r2SCAN meta-GGA predicts that tetragonal TaGa2Al(100) surface [I4/mmm, no. 139] (7.6 Å slab) has a DOS near E_F (about ±0.2 eV) of 0.455 states/eV per atom.
DFT (PBEsol) gives a (11-20) film of Sc2AsSe (about 10 Å thick ({110} on the underlying cubic axes), with Sm for the outermost Sc) a DOS near E_F (about ±0.2 eV) of 2.218 states/eV per atom, a spin polarization around the Fermi energy of 90.38 % and a largest local magnetic moment (spin contribution) of 5.554 Bohr magnetons.
DFT (PBEsol) gives tetragonal Ti2Co2Pd(101) surface [P4/mbm, no. 127] (7.9 Å slab) a DOS near E_F (about ±0.2 eV) of 0.816 states/eV per atom.
HISS predicts that tetragonal Ni2HfGe2(100) surface [I4/mmm, no. 139] (7.6 Å slab) has a DOS near E_F (about ±0.2 eV) of 0.501 states/eV per atom.
r2SCAN meta-GGA predicts that tetragonal Sr2Pt4Si3(100) surface [I-4m2, no. 119] (8.3 Å slab) has a DOS near E_F (about ±0.2 eV) of 0.516 states/eV per atom.
DFT (PBEsol) gives a (11-20) film of InAu2SbBi2 (about 9 Å thick (on the ordered crystal's own axes), with Ag for the outermost In) a DOS near E_F (about ±0.2 eV) of 0.441 states/eV per atom.
HSE06 hybrid DFT gives monoclinic Sb2CrS6 [C2/m, no. 12] a DOS near E_F (about ±0.2 eV) of 0.255 states/eV per atom, a spin polarization around the Fermi energy of -26.46 % and a largest local magnetic moment (spin contribution) of 2.901 Bohr magnetons.
TASK gives monoclinic NbPtS2Se2 [Pm, no. 6] a DOS near E_F (about ±0.2 eV) of 0.492 states/eV per atom.